{"formula": "two-atom system of uncharged K and Hf in free space", "case": "lowest electronic state found, interaction energy divided by the bare nuclear Coulomb repulsion", "xc": "scalar-relativistic r2SCAN", "remark": "not checked against measurements; lacks spin-orbit coupling, which matters here", "screening function (1 Å apart)": 0.00725, "screening function (1.1 Å apart)": 0.00525, "screening function (1.2 Å apart)": 0.00385, "screening function (1.3 Å apart)": 0.00285, "screening function (1.4 Å apart)": 0.00212, "screening function (1.5 Å apart)": 0.00156}
{"formula": "[WO4]²⁻ dissolved in water", "case": "tetrahedral coordination, spin singlet", "xc": "B3LYP-D4/C-PCM with no outer waters", "highest harmonic wavenumber [cm-1]": 911}
{"formula": "clean β-Si3N4(0001) slab", "case": "surface N atom (bonded to 3 Si; level with the surface's top heavy atom; one of 3 alike)", "xc": "PBEsol ΔSCF on r2SCAN+rVV10 geometries", "remark": "its lab check passed, but had no case like this; the surface is metastable, as it has a lower form", "core-level N 1s binding energy (from the vacuum level, calibrated to one measured line) [eV]": 404.23, "core-level N 1s binding-energy shift (relative to the substrate's own line) [eV]": 1.42}
{"formula": "substitutional Sn on the W site next to S vacancy in freestanding 2H-WS2 monolayer", "xc": "hybrid DFT (HSE06)", "remark": "such sites, shapes and spins missed their lab check", "net spin moment (charge +1) [μB]": 1, "distance from the Sn atom to its nearest neighbour, S (charge +1) [Å]": 2.55, "Bader charge of the Sn atom (charge +1) [e]": 1.15, "distance from the Sn atom to its nearest neighbour, S (charge 0) [Å]": 2.55, "Bader charge of the Sn atom (charge 0) [e]": 1.16, "net spin moment (charge -1) [μB]": 1}
{"formula": "interstitial H in amorphous In-Zn oxide (In:Zn = 1:2)", "xc": "HSE06 (relaxed in HSE06)", "remark": "a learned potential made the glass; not checked against measurements; the RPA puts such levels lower in energy; some of its traps are shallow in r2SCAN, and may ionise in a larger cell", "standard deviation over sites of the transition level (+1/-1) [eV]": 0.22, "standard deviation over sites of the transition level (+1/-1, after any downhill hop at each charge) [eV]": 0.22, "standard deviation over sites of the transition level (+1/-1, counting only the hydride at -1) [eV]": 0.19}
{"formula": "gaseous Hf(NH2)(NMe2)", "case": "name: amido(dimethylamido)hafnium", "xc": "binary-encounter-Bethe (BEB) theory on Hartree-Fock orbitals with an ωB97M-V threshold", "remark": "not checked against measurements; Hartree-Fock's electronic state may differ from DFT's", "total electron-impact ionization cross section at 50 eV [Å²]": 15.5, "total electron-impact ionization cross section at 70 eV [Å²]": 15.9, "total electron-impact ionization cross section at 100 eV [Å²]": 15.2, "total electron-impact ionization cross section at 200 eV [Å²]": 11.8, "total electron-impact ionization cross section at 500 eV [Å²]": 6.87, "total electron-impact ionization cross section at 1000 eV [Å²]": 4.15}
{"formula": "amorphous Al2O3 with 7.2 OH per square nanometre, following O-H* + WF6 → O-WF5* + HF", "case": "reaction WF5* + H2 → WHF4* + HF, 1.11 nm² supercell", "xc": "ωB97M-V//r2SCAN+rVV10", "remark": "not checked against measurements; one patch of a glass that a learned potential made; the precursor's own reaction is doubtful; the slab has a lower form", "activation barrier (from the adsorbed state) [eV]": 1.82, "transition-state energy (relative to the separated reactants) [eV]": 1.64, "reaction energy (from the separated reactants to the adsorbed products) [eV]": 0.57, "reaction energy (from the separated reactants to the separated products) [eV]": 1.36, "desorption energy of the gaseous product [eV]": 0.79}
{"formula": "methylated amorphous SiO2 with 2.8 × 10¹⁴ Si-CH3/cm² and 1.4 × 10¹⁴ OH/cm² (SiOCH model)", "case": "reaction [C2H3O2]* + Ru(tmm)(CO)3 → [C2H3O2]Ru(tmm)(CO)2* + CO (Ru(tmm)(CO)3 = tricarbonyl(trimethylenemethane)ruthenium) at a full inhibitor layer of acetic acid (bound by AcOH + OH* → C2H3O2* + H2O; 0.7 per nm²), 1.45 nm² supercell", "xc": "HSE06-D3(BJ)//r2SCAN+rVV10", "remark": "not checked against measurements; one patch of a glass that a learned potential made; the slab may have a lower form", "reaction energy (from the separated reactants to the adsorbed products) [eV]": 1.05, "reaction energy (from the separated reactants to the separated products) [eV]": 1.25}
{"formula": "Pb2ZrTiO6", "sg": "R3m", "case": "interstitial Mo", "xc": "hybrid DFT (HSE06)", "remark": "a lower state may be missing; less sure for a partly filled d or f shell; the host's gap is unsure; this method missed its lab check", "transition level above valence band (+4/+3) [eV]": 1.97, "transition level below conduction band (+4/+3) [eV]": 1.96, "transition level above valence band (+3/+2) [eV]": 2.53, "transition level below conduction band (+3/+2) [eV]": 1.40, "transition level above valence band (+2/+1) [eV]": 2.78, "transition level below conduction band (+2/+1) [eV]": 1.15}
{"formula": "monoclinic HfO2", "case": "interstitial Fe, charge +1, spin 3/2, about Ci symmetry, nucleus: Hf with 7 O at 2.08 to 2.26 Å and 1 Fe at 2.48 Å, 2.48 Å from the atom with the most spin, mean of 2 alike", "xc": "r2SCAN on HSE06 geometries", "net spin on the atom (in its Voronoi cell) [electrons]": -0.049}
{"formula": "two-atom system of uncharged V and Re in free space", "case": "lowest electronic state found, classical scattering, repulsive part of the potential, vs. center-of-mass energy", "xc": "scalar-relativistic ωB97M-V", "remark": "not checked against measurements", "momentum-transfer cross section (at 100 eV) [Å²]": 3.83, "momentum-transfer cross section (at 300 eV) [Å²]": 2.57, "momentum-transfer cross section (at 1000 eV) [Å²]": 1.51, "momentum-transfer cross section (at 3000 eV) [Å²]": 0.821}
{"formula": "baddeleyite (ZrO2)", "case": "substitutional C impurity at the O site, charge +1, spin 1/2, on the O site with 3 Zr at a mean 2.09 Å, about C1 symmetry, nucleus: Zr with 6 O at 2.05 to 2.30 Å and 1 C at 2.50 Å, 2.5 Å from the atom with the most spin", "xc": "DD-PBE0 on HSE06 geometries", "remark": "this charge is never the stable one; the isotropic part lacks core polarization", "axial ⁹¹Zr hyperfine coupling b (A∥ = a + 2b) [MHz]": -9.56}
{"formula": "bare Cu(100) surface", "case": "surface Cu atom (bonded to 8 Cu, and to Mo of the adsorbate; level with the adsorbate-free surface's top heavy atom) beside reacted MoO2Cl2 (split into ClMoO2 (on Cu) and Cl (on Cu)), θ = 0.99 nm⁻²", "xc": "RPBE ΔSCF on r2SCAN+rVV10 geometries", "remark": "its lab check passed, but had no case like this; other products may be lower", "core-level Cu 2p3/2 binding energy (from the Fermi level, calibrated to one measured line) [eV]": 932.89, "core-level Cu 2p3/2 binding-energy shift (relative to the substrate's own line) [eV]": 0.08}
{"formula": "CrB-type YGe", "sg": "Cmcm", "case": "r2SCAN structure, axes c < a < b", "xc": "DFT (r2SCAN)", "product ρλ of resistivity and mean free path (constant mean free path, along a) [×10⁻¹⁶ Ω m²]": 70.9, "product ρλ of resistivity and mean free path (constant mean free path, along b) [×10⁻¹⁶ Ω m²]": 34.4, "product ρλ of resistivity and mean free path (constant mean free path, along c) [×10⁻¹⁶ Ω m²]": 8.34, "product ρλ of resistivity and mean free path (constant mean free path, from the conductivity's mean over directions) [×10⁻¹⁶ Ω m²]": 18.4}
{"formula": "Si(111) surface with all other surface sites capped by H", "case": "reaction CH3* + H* → CH4(g) (recombinative desorption) at two neighbouring top atoms (Ge-CH3 and Ge-H), 1.15 nm² surface cell", "xc": "transition-state theory on rev-vdW-DF2//r2SCAN+rVV10", "remark": "r2SCAN+rVV10 missed its lab check on barriers; a state with two lone dangling bonds may have a lower, spin-polarized form", "log10 of the rate constant of crossing the barrier in s⁻¹ (400 °C)": -3.8, "log10 of the rate constant of crossing the barrier in s⁻¹ (600 °C)": 0.1, "log10 of the rate constant of crossing the barrier in s⁻¹ (800 °C)": 2.6, "log10 of the rate constant of crossing the barrier in s⁻¹ (1000 °C)": 4.3}
{"formula": "bare NiSi (010) substrate (Pnma axes, b < a, c)", "case": "O atom (bonded to 2 O) of intact adsorbed O3, θ = 0.89 nm⁻²", "xc": "r2SCAN on r2SCAN+rVV10 geometries", "remark": "the thin slab distorts; the surface is metastable, as it has a lower form; at best metastable, as a reacted form is lower", "Bader charge of O (ground state) [e]": -0.07, "Bader charge of O (with the core hole, counting its charge) [e]": -0.08, "adsorbate's gain of Bader electrons with the core hole (which overstates the charge transfer)": 0.90}
{"formula": "a shorted capacitor of wurtzite Al0.67Sc0.33N (0001) between N-ended HfN(111) electrodes", "case": "8 cation planes thick, ordered alloy with zigzag chains of the rarer cation, rock-salt HfN strained to fit the film, abrupt single-domain model", "xc": "r2SCAN+rVV10", "remark": "not checked against measurements; an electrode reconstructed", "out-of-plane zero-field polarization of the structure in the film's middle (counted from the layered hexagonal structure) [μC/cm²]": 101.4, "electric displacement field in the film's middle [μC/cm²]": 99.0, "out-of-plane strain in the film's middle (relative to the bulk at the same in-plane lattice) [%]": -0.5}
{"formula": "the gas-phase ion-pair formation e⁻ + CClI2 → CI2⁺ + Cl⁻ + e⁻", "xc": "PBE0-D3(BJ)//ωB97X-D3(BJ)", "remark": "not checked against measurements", "thermochemical threshold energy at 0 K [eV]": 7.79}
{"formula": "Pca2₁ HfO2 with 6.25% Al on cation sites, compensated by vacancies on 1.56% of O sites", "case": "fully relaxed Hf30Al2O63 supercell, one special quasi-random structure", "xc": "hybrid DFT (HSE06)", "mean static permittivity (at fixed strain)": 22.4, "static permittivity along the long axis a (at fixed strain)": 18.6, "static permittivity along b (at fixed strain)": 23.3, "static permittivity along the polar axis c (at fixed strain)": 25.3}
{"formula": "otherwise hydrogen-covered (000-1) face of 4H-SiC with bilayer steps", "case": "reaction C3H8(g) → CH(CH3)2* + H* (dissociative adsorption; CH(CH3)2 goes to the Si atom and H to the C atom) at an atom of a step's edge and the lower terrace's nearest (bare Si and bare C), 2.62 nm² surface cell", "xc": "rev-vdW-DF2//r2SCAN+rVV10", "remark": "not checked against measurements", "adsorption energy before reaction (negative if bound) [eV]": -0.33, "reaction energy (from the separated reactants to the product) [eV]": -2.54}
{"formula": "Si", "sg": "Fd-3m", "case": "Cl_i at the interstitial-type Frank partial, Burgers vector 1/3⟨111⟩, line along ⟨110⟩, fault plane (111), core structure: 5/7 ring, with every atom fourfold, one defect per 15.4 Å of line", "xc": "DFT (r2SCAN)", "remark": "this method missed its lab check", "binding energy to the dislocation (positive if they attract, Fermi level 0.16 eV above the valence band) [eV]": 2.17, "binding energy to the dislocation (positive if they attract, Fermi level 0.42 eV above the valence band) [eV]": 2.17}
{"formula": "zincblende BN", "case": "vacant N site, charge +2, spin 1/2, about Td symmetry, nucleus: B with 4 N at 1.55 to 1.57 Å, 2.57 Å from the atom with the most spin, mean of 12 alike", "xc": "PBEsol on HSE06 geometries", "isotropic ¹¹B hyperfine coupling a [MHz]": 2.49, "axial ¹¹B hyperfine coupling b (A∥ = a + 2b) [MHz]": 0.62, "net spin on the atom (in its Voronoi cell) [electrons]": 0.003}
{"formula": "gas-phase DEA reaction RhF2Cl + e⁻ → RhFCl + F⁻", "xc": "CCSD(T)//ωB97X-D3(BJ)", "remark": "not checked against measurements", "thermochemical threshold energy at 0 K [eV]": -0.45}
{"formula": "hydroxylated wurtzite ZnO(0001) surface with 5.6 OH per nm² in bridge sites", "case": "surface O atom (bonded to 2 H and Zn; donating 2 H bonds to O; 0.6 Å above the adsorbate-free surface's top heavy atom) beside intact adsorbed MoO2Cl2, θ = 0.92 nm⁻²", "xc": "r2SCAN+rVV10", "remark": "the slab has an unscreened polarization field; partly dissociated, with a bond stretched by over 18%; a bond of the surface opens", "shortest bond length O-H [Å]": 0.98, "longest bond length O-H [Å]": 1.00, "bond length O-Zn [Å]": 2.04, "shortest hydrogen-bond length from H to its acceptor (donated to O) [Å]": 1.67}
{"formula": "surface reaction SiHOH_ads → OH_ads + SiH_ads on tetragonal WSi2(112), Si termination", "xc": "harmonic transition-state theory on rev-vdW-DF2", "remark": "this method missed its lab check on barriers", "log10 of the forward rate constant in s⁻¹ (200 °C)": 8.5, "log10 of the forward rate constant in s⁻¹ (300 °C)": 9.2, "log10 of the forward rate constant in s⁻¹ (400 °C)": 9.7}
{"formula": "gas-phase reaction Ru(CH3)Cp(CO)2 → RuCp(CO)2 + CH3", "xc": "r2SCAN+rVV10//PBE0-D3(BJ)", "remark": "not checked against measurements", "reaction enthalpy at 298 K [kJ/mol]": 218.6}
{"formula": "Ge(100)-2×1 with the dangling bond of every dimer atom saturated by one H", "case": "etch step (*Ge)2(*GeH)GeH + CF2(g) → (*Ge)2GeH-CF2-*GeH (CF2 inserting into the Ge-Ge dimer bond), 1.28 nm² surface cell", "xc": "transition-state theory on HSE06-D3(BJ)//r2SCAN+rVV10", "remark": "r2SCAN+rVV10 missed its lab check on barriers", "log10 of the rate of crossing the barrier in s⁻¹ (from the gas at 1 Torr, per free site, 25 °C)": -10.0, "log10 of the rate of crossing the barrier in s⁻¹ (from the gas at 1 Torr, per free site, 250 °C)": -5.1, "log10 of the rate of crossing the barrier in s⁻¹ (from the gas at 1 Torr, per free site, 600 °C)": -2.4, "log10 of the rate constant of crossing the barrier in s⁻¹ (from the adsorbed state, 25 °C)": -1.8}
{"formula": "WC", "sg": "P-6m2", "case": "Mo diffusing by the vacancy mechanism, substitutional on the W site, paired with V_W", "xc": "PBEsol on r2SCAN geometries", "remark": "not checked against measurements", "solute-vacancy binding energy (positive if they attract) [eV]": 0.04}
{"formula": "*TiI2 + *H → *TiI + *HI on the mixed N/Ti-terminated TiN(100) surface", "xc": "harmonic transition-state theory on optB88-vdW//rev-vdW-DF2", "remark": "the same calculation in rev-vdW-DF2 missed its lab check on barriers; the saddle is mainly another motion than the bond's breaking", "log10 of the forward rate constant in s⁻¹ (200 °C, per site at unit coverages)": -12.7, "log10 of the forward rate constant in s⁻¹ (300 °C, per site at unit coverages)": -8.1, "log10 of the forward rate constant in s⁻¹ (400 °C, per site at unit coverages)": -4.9, "log10 of the backward rate constant in s⁻¹ (300 °C, per site at unit coverages)": 12.8}
{"formula": "Al at the Cu(111)/Ru(0001) coincidence interface", "case": "interfacial solute density of one atom per 0.72 nm², 13:12 surface cells in coincidence at 16.1°, ruthenium layer strained by -2.7% and -2.7%", "xc": "RPBE", "remark": "the same calculation in r2SCAN missed its lab check; an idealized interface, with no sites tried inside the Ru; the conductor would break within itself first", "Rice-Wang change in the work of separation per solute atom (negative if embrittling) (solute on the Cu fracture surface) [eV]": 0.35}
{"formula": "bare Mo(110)", "case": "ordered monolayer of the carboxylic acid C3H6O2 (R-COOH → RCOO* + ½ H2, R = ethyl), 3.58 molecules per nm², 1 per cell", "xc": "rev-vdW-DF2", "remark": "not checked against measurements", "work function of the uncoated surface [eV]": 4.84}
{"formula": "gas-phase protolysis SiH3N(CH3)2 + CH3OH → SiH2(N(CH3)2)(OCH3) + H2", "xc": "transition-state theory with Eckart tunneling on PBE0-D3(BJ)//ωB97X-D3(BJ)", "remark": "the same calculation in ωB97M-V missed its lab check on rates", "log10 of the rate constant in cm³ molecule⁻¹ s⁻¹ (100 °C, high-pressure limit)": -29.1, "log10 of the rate constant in cm³ molecule⁻¹ s⁻¹ (200 °C, high-pressure limit)": -26.2, "log10 of the rate constant in cm³ molecule⁻¹ s⁻¹ (300 °C, high-pressure limit)": -24.2, "log10 of the rate constant in cm³ molecule⁻¹ s⁻¹ (400 °C, high-pressure limit)": -22.8}